1. a-Ga-Zn-O (cation ratio Ga:Zn = 1:1), Ga atom (bonded to 4 O; 3.27 Å from the defect) at an O vacancy (charge +2; the missing O was bonded to 4 Zn; nearest metals Zn at 2.3 Å, Zn at 2.5 Å, Zn at 2.7 Å, Zn at 2.7 Å and Ga at 3.3 Å): r2SCAN (remark: not checked against measurements; a learned potential made the glass; without the cell's charged background, about 0.2 eV higher per unit of positive charge; with the core hole its sign may differ) initial-state Ga 1s core-level binding energy shift relative to the Ga average in the defect-free film -0.03 eV, Ga 1s BE shift (initial state only, same atom, defective minus pristine) 0.26 eV
2. a-InGaZnO (In:Ga:Zn = 1:4:1), Ga atom (with a share of the trapped electrons; neighbours O at 1.89, 1.94 and 1.95 Å; nearest metal Ga at 2.60 Å; 2.54 Å from the defect) at interstitial H (charge -1; as a hydroxyl; nearest metals Ga at 2.4 Å, Ga at 2.4 Å, Ga at 2.5 Å, In at 2.6 Å and Ga at 2.8 Å): r2SCAN (remark: not checked against measurements; a learned potential made the glass; metals trap two of the electrons, and in HSE06 such forms are almost never as stable as charge +1; includes a lasting rearrangement of the glass; without the cell's charged background, about 0.2 eV higher per unit of positive charge; with the core hole its sign may differ) initial-state Ga 1s core-level binding energy shift relative to the Ga average in the defect-free film 0.28 eV, Ga 1s BE shift (initial state only, same atom, defective minus pristine) 0.40 eV
3. amorphous Ga2O3, Ga atom (bonded to 4 O; 3.06 Å from the defect) at interstitial H (charge +1; as a hydroxyl; nearest metals Ga at 2.4 Å, Ga at 2.5 Å, Ga at 3.0 Å, Ga at 3.1 Å and Ga at 3.2 Å): r2SCAN (remark: not checked against measurements; a learned potential made the glass; without the cell's charged background, about 0.2 eV higher per unit of positive charge; with the core hole its sign may differ) initial-state Ga 1s core-level binding energy shift relative to the Ga average in the defect-free film -0.17 eV, Ga 1s BE shift (initial state only, same atom, defective minus pristine) 0.10 eV
4. amorphous Ga-Zn oxide (Ga:Zn = 2:1), Ga atom (bonded to 5 O; 3.51 Å from the defect) at an O vacancy holding two H (charge +2; as one H on metal and a hydroxyl; the missing O was bonded to 2 Ga and 2 Zn; nearest metals Ga at 1.9 Å, Zn at 1.9 Å, Ga at 2.4 Å, Zn at 2.5 Å and Zn at 3.3 Å): r2SCAN (remark: not checked against measurements; a learned potential made the glass; without the cell's charged background, about 0.2 eV higher per unit of positive charge; with the core hole its sign may differ) initial-state Ga 1s core-level binding energy shift relative to the Ga average in the defect-free film -0.12 eV, Ga 1s BE shift (initial state only, same atom, defective minus pristine) 0.22 eV
5. a-InGaZnO (In:Ga:Zn = 3:2:1), Ga atom (neighbours O at 1.84, 1.85, 1.85 and 1.86 Å; nearest metal Ga at 2.98 Å), quenched, defect-free, sample ID 4: r2SCAN (remark: not checked against measurements; a learned potential made the glass) initial-state Ga 1s core-level binding energy shift relative to the Ga average in the defect-free film -0.22 eV
6. a-Ga-Zn-O (cation ratio Ga:Zn = 5:1), Ga atom (bonded to 5 O; 3.99 Å from the defect) at an O vacancy (charge +2; the missing O was bonded to 3 Ga; nearest metals Ga at 1.9 Å, Ga at 2.2 Å, Ga at 2.3 Å, Ga at 3.0 Å and Ga at 3.5 Å): r2SCAN (remark: not checked against measurements; a learned potential made the glass; without the cell's charged background, about 0.2 eV higher per unit of positive charge; with the core hole its sign may differ) initial-state Ga 1s core-level binding energy shift relative to the Ga average in the defect-free film -0.20 eV, Ga 1s BE shift (initial state only, same atom, defective minus pristine) 0.09 eV
7. a-In-Ga-O (cation ratio In:Ga = 1:5), Ga atom (bonded to 5 O; 3.48 Å from the defect) at interstitial H (charge -1; as H on metal; nearest metals Ga at 1.6 Å, In at 2.1 Å, Ga at 3.0 Å, Ga at 3.0 Å and Ga at 3.3 Å): r2SCAN (remark: not checked against measurements; a learned potential made the glass; usually not the lowest form at this charge; without the cell's charged background, about 0.2 eV higher per unit of positive charge; with the core hole its sign may differ) initial-state Ga 1s core-level binding energy shift relative to the Ga average in the defect-free film -0.22 eV, Ga 1s BE shift (initial state only, same atom, defective minus pristine) 0.05 eV
8. a-Ga-Zn-O (cation ratio Ga:Zn = 1:5), Ga atom (bonded to 4 O; 3.87 Å from the defect) at interstitial H (charge -1; as a hydroxyl; nearest metals Zn at 2.5 Å, Zn at 2.5 Å, Zn at 3.3 Å, Zn at 3.4 Å and Zn at 3.6 Å): r2SCAN (remark: not checked against measurements; a learned potential made the glass; it may ionize in a larger cell; metals trap two of the electrons, and in HSE06 such forms are almost never as stable as charge +1; without the cell's charged background, about 0.2 eV higher per unit of positive charge; with the core hole its sign may differ) initial-state Ga 1s core-level binding energy shift relative to the Ga average in the defect-free film 0.07 eV, Ga 1s BE shift (initial state only, same atom, defective minus pristine) -0.07 eV